Calculated properties

According to r²SCAN, Mo7 Ta1 (R-3m, No. 166) has a density of states within about 0.4 eV of the Fermi level of 0.491 states/eV per atom. According to MGGAC, C substituting for N (site 1 of 8) in ZrTiN2 (P4mm) (6.25% C) has a density of states within about 0.4 eV of the Fermi level of 0.390 states/eV per atom. At the r²SCAN+rVV10 level, an Ir substitutional on Co (site 2 of 8) in Co4 Pd3 (P3m1, No. 156) (12.5% Ir) shows a density of states within about 0.4 eV of the Fermi level of 0.891 states/eV per atom, a spin polarisation near the Fermi level of -62.47 %, a net spin moment of the cell of 16.79 μB and a largest spin moment on one atom of 2.252 μB. At the DFT-LDA level, the (100) surface of Y3GeC (Cmcm) (3.7 Å film) shows a density of states within about 0.4 eV of the Fermi level of 0.898 states/eV per atom. According to r²SCAN, a neutral Co vacancy in NbCo2Pt (P4/mmm) (32-atom cell) has a density of states within about 0.4 eV of the Fermi level of 0.482 states/eV per atom, a spin polarisation near the Fermi level of -21.50 %, a net spin moment of the cell of 6.454 μB and a largest spin moment on one atom of 1.058 μB. According to GGA-PBEsol, Co3 Pd1 (I4/mmm, No. 139) has a density of states within about 0.4 eV of the Fermi level of 1.061 states/eV per atom, a spin polarisation near the Fermi level of -68.71 %, a shear modulus (Hill average) of 100.3 GPa, a Young's modulus (Hill average) of 261.9 GPa, an elastic constant C11 of 297.3 GPa and an elastic constant C12 of 195.3 GPa. At the r²SCAN level, Au8 Hf1 (I4/mmm, No. 139) shows a density of states within about 0.4 eV of the Fermi level of 0.446 states/eV per atom. At the GGA-PBEsol level, neutral antisite Ni on the Sn sublattice in Ni1 Pt1 Sc1 Sn1 (F-43m, No. 216) (32-atom cell) shows a density of states within about 0.4 eV of the Fermi level of 0.617 states/eV per atom. At the DFT-LDA level, a Pb substitutional on Al (next to 6 Al, 4 Ni and 4 Ru) in Al3 Ni1 Rh1 Ru1 (P4mm, No. 99) (8.33% Pb) shows a density of states within about 0.4 eV of the Fermi level of 0.329 states/eV per atom. At the r²SCAN level, neutral antisite Te on the In sublattice in Cu1 In1 Te2 (R3m, No. 160) (28-atom cell) shows a density of states within about 0.4 eV of the Fermi level of 0.255 states/eV per atom. At the HSE level, Co1 Ta1 (P2₁/m, No. 11) shows a density of states within about 0.4 eV of the Fermi level of 0.329 states/eV per atom. At the r²SCAN+rVV10 level, neutral antisite Ni on the Ir sublattice in Ca1 Ir1 Ni1 (C2/m, No. 12) (36-atom cell) shows a density of states within about 0.4 eV of the Fermi level of 0.703 states/eV per atom. At the rSCAN level, Co1 Pd1 V6 (Pm-3, No. 200) shows a density of states within about 0.4 eV of the Fermi level of 1.211 states/eV per atom. At the revTPSS level, Ge3 Si1 Ti1 W1 (C2, No. 5) shows a density of states within about 0.4 eV of the Fermi level of 0.439 states/eV per atom. According to GGA-PBEsol, HfTi2Bi (P21/m) has a density of states within about 0.4 eV of the Fermi level of 0.772 states/eV per atom. According to GGA-PBEsol, H substituting for N (site 1 of 5) in Hf2TiV2N5 (R3m) (1 in 20) has a density of states within about 0.4 eV of the Fermi level of 0.444 states/eV per atom, a spin polarisation near the Fermi level of 0.10 % and a largest spin moment on one atom of 0.951 μB.